clean copper (111) surface, inhibitor layer of methoxytrimethylsilane (bound by SiMe3(OMe) → SiC4H11O* + ½ H2), 1.48 nm² periodic slab model by RPBE//r²SCAN+rVV10 (remark: r2SCAN+rVV10 missed its lab check on layers' densities and losses; this layer may not form) => differential adsorption reaction energy per molecule, 0 → 0.7 molecules/nm² (negative = exothermic) 1.67 eV, differential adsorption reaction energy per molecule, 0.7 → 1.3 molecules/nm² (negative = exothermic) 1.60 eV, differential adsorption reaction energy per molecule, 1.3 → 2 molecules/nm² (negative = exothermic) 1.85 eV
(101)-oriented α-cristobalite SiO2 with 4.9 × 10¹⁴ single ≡Si-OH groups per cm², ordered monolayer of the silanetriol C8H20O3Si (O-H* + R-Si(OH)3 → O-Si(OH)2R* + H2O, R = octyl) by rev-vdW-DF2 (remark: not checked against measurements; the silanes aren't cross-linked; a small difference, which magnifies errors) => energy change per molecule added on taking the packing density from 2.45 to 4.90 per nm² (negative if energy is released) -1.2 eV
amorphous Al2O3 with 7.2 OH per nm², inhibitor layer of 1,2,4-triazole (bound by triazole + OH* → C2H2N3* + H2O), 1.11 nm² cell by rev-vdW-DF2//r²SCAN+rVV10 (remark: r2SCAN+rVV10 missed its lab check on layers' densities and losses; one patch of a glass that a learned potential made; sensitive to the site; some protons have moved; the slab has a lower form) => differential adsorption reaction energy per molecule, 0 → 0.9 molecules/nm² (negative = exothermic) -0.54 eV, differential adsorption reaction energy per molecule, 0.9 → 1.8 molecules/nm² (negative = exothermic) -0.46 eV
uncoated Cu2O(111) substrate, ordered monolayer of the thiol C6H6S (R-SH → RS* + H*, R = phenyl, H* on a surface anion) by rev-vdW-DF2 (remark: not checked against measurements; a non-stoichiometric surface may be more stable; a small difference, which magnifies errors; at one density or more, the molecules pull a cation off the surface, and may etch it; at one density or more, includes a rearrangement of the surface) => energy change per molecule added on taking the packing density from 3.23 to 4.84 per nm² (negative if energy is released) -1.5 eV
bare W(110) substrate, ordered monolayer of the amine C6H7N (R-NH2 → RNH2*, R = phenyl) by optB88-vdW on rev-vdW-DF2 geometries (remark: not checked against measurements; a small difference, which magnifies errors) => energy change per molecule added on taking the packing density from 3.54 to 4.04 per nm² (negative if energy is released) -0.7 eV, energy change per molecule added on taking the packing density from 4.04 to 4.72 per nm² (negative if energy is released) -0.3 eV
bare monoclinic ZrO2(-111), ordered monolayer of the phosphonic acid C12H27O3P (R-PO(OH)2 → RPO3H* + H*, R = dodecyl, H* on a surface anion) by r²SCAN+rVV10 on rev-vdW-DF2 geometries (remark: not checked against measurements; a small difference, which magnifies errors; at one density or more, a proton has passed between the heads, so the equation gives their average form; at one density or more, protons moved, so the layer isn't quite the equation's product) => energy change per molecule added on taking the packing density from 2.25 to 4.51 per nm² (negative if energy is released) -2.8 eV
amorphous Si3N4 with surface densities of 4.3 NH2 and 4.3 NH per nm², inhibitor layer of (3-aminopropyl)triethoxysilane (bound by APTES → SiC9H22NO3* + H*, opening a bond of the surface), 1.16 nm² periodic slab model by ωB97M-V//r²SCAN+rVV10 (remark: r2SCAN+rVV10 missed its lab check on layers' densities and losses; one patch of a glass that a learned potential made; sensitive to the site; the slab has a lower form; this layer may not form) => differential adsorption reaction energy per molecule, 0 → 0.9 molecules/nm² (negative = exothermic) -1.71 eV, differential adsorption reaction energy per molecule, 0.9 → 1.7 molecules/nm² (negative = exothermic) -1.89 eV, differential adsorption reaction energy per molecule, 1.7 → 2.6 molecules/nm² (negative = exothermic) -1.14 eV
clean ruthenium (0001) surface, inhibitor layer of dichlorodimethylsilane (bound by SiMe2Cl2 → SiC2H5Cl2* + ½ H2), 1.57 nm² periodic slab model by rev-vdW-DF2//r²SCAN+rVV10 (remark: r2SCAN+rVV10 missed its lab check on layers' densities and losses) => differential adsorption reaction energy per molecule, 0 → 0.6 molecules/nm² (negative = exothermic) -0.61 eV
bare Mo(110), ordered monolayer of the phosphonic acid C10H6F17O3P (R-PO(OH)2 → RPO3* + H2, R = 1H,1H,2H,2H-perfluorodecyl) by optB88-vdW on rev-vdW-DF2 geometries (remark: not checked against measurements; a small difference, which magnifies errors) => energy change per molecule added on taking the packing density from 2.38 to 2.86 per nm² (negative if energy is released) -5.0 eV, energy change per molecule added on taking the packing density from 2.86 to 3.58 per nm² (negative if energy is released) -4.8 eV
TiO2(101) (anatase, clean surface), ordered monolayer of the phosphonic acid C10H6F17O3P (R-PO(OH)2 → RPO3H* + H*, R = 1H,1H,2H,2H-perfluorodecyl, H* on a surface anion) by BEEF-vdW on rev-vdW-DF2 geometries (remark: not checked against measurements; a small difference, which magnifies errors) => energy change per molecule added on taking the packing density from 2.07 to 2.58 per nm² (negative if energy is released) -3.1 eV, energy change per molecule added on taking the packing density from 2.58 to 3.45 per nm² (negative if energy is released) -2.7 eV
amorphous HfO2 with 6.7 OH per 100 Å² of surface, inhibitor layer of ethanol (bound by EtOH + OH* → C2H5O* + H2O), 1.19 nm² periodic slab model by r²SCAN+rVV10 (remark: this method missed its lab check on layers' densities and losses; one patch of a glass that a learned potential made) => differential adsorption reaction energy per molecule, 0 → 0.8 molecules/nm² (negative = exothermic) -0.17 eV, differential adsorption reaction energy per molecule, 0.8 → 1.7 molecules/nm² (negative = exothermic) -0.21 eV, differential adsorption reaction energy per molecule, 1.7 → 2.5 molecules/nm² (negative = exothermic) -0.16 eV, differential adsorption reaction energy per molecule, 2.5 → 3.3 molecules/nm² (negative = exothermic) -0.12 eV, differential adsorption reaction energy per molecule, 3.3 → 4.2 molecules/nm² (negative = exothermic) -0.09 eV, differential adsorption reaction energy per molecule, 4.2 → 5 molecules/nm² (negative = exothermic) -0.12 eV
bare Co(0001), inhibitor layer of butylphosphonic acid (bound by BuPO3H2 → PC4H10O3* + ½ H2), 1.47 nm² cell by r²SCAN+rVV10 (remark: this method missed its lab check on layers' densities and losses) => differential adsorption reaction energy per molecule, 0 → 0.7 molecules/nm² (negative = exothermic) -2.06 eV, differential adsorption reaction energy per molecule, 0.7 → 1.4 molecules/nm² (negative = exothermic) -2.06 eV, differential adsorption reaction energy per molecule, 1.4 → 2 molecules/nm² (negative = exothermic) -2.70 eV, differential adsorption reaction energy per molecule, 2 → 2.7 molecules/nm² (negative = exothermic) -2.01 eV, differential adsorption reaction energy per molecule, 2.7 → 3.4 molecules/nm² (negative = exothermic) -1.86 eV, differential adsorption reaction energy per molecule, 3.4 → 4.1 molecules/nm² (negative = exothermic) -2.10 eV
bare TiN(100), ordered monolayer of the alkyne C14H26 (R-C≡CH → RCC* + ½ H2, R = dodecyl) by BEEF-vdW on rev-vdW-DF2 geometries (remark: not checked against measurements; a small difference, which magnifies errors) => energy change per molecule added on taking the packing density from 3.20 to 3.74 per nm² (negative if energy is released) -2.2 eV, energy change per molecule added on taking the packing density from 3.74 to 4.48 per nm² (negative if energy is released) -1.1 eV
adsorbate-free monoclinic WO3(001) surface, ordered monolayer of the phosphonic acid C6H7O3P (R-PO(OH)2 → RPO3H* + H*, R = phenyl, H* on a surface anion) by BEEF-vdW on rev-vdW-DF2 geometries (remark: not checked against measurements; a small difference, which magnifies errors; at one density or more, protons moved, so the layer isn't quite the equation's product) => energy change per molecule added on taking the packing density from 1.84 to 3.69 per nm² (negative if energy is released) -1.4 eV
Si(100)-2×1:H, with a single H on every dimer atom, inhibitor layer of butylphosphonic acid (bound by BuPO3H2 + H* → PC4H10O3* + H2), 1.18 nm² periodic slab model by rev-vdW-DF2//r²SCAN+rVV10 (remark: r2SCAN+rVV10 missed its lab check on layers' densities and losses; this layer may not form) => differential adsorption reaction energy per molecule, 5.1 → 5.9 molecules/nm² (negative = exothermic) 1.35 eV
bare rutile SnO2(110), ordered monolayer of the thiol C4H10S (R-SH → RS* + H*, R = butyl, H* on a surface anion) by r²SCAN+rVV10 on rev-vdW-DF2 geometries (remark: not checked against measurements; sensitive to the slab's thickness; a small difference, which magnifies errors) => energy change per molecule added on taking the packing density from 2.33 to 3.11 per nm² (negative if energy is released) -1.6 eV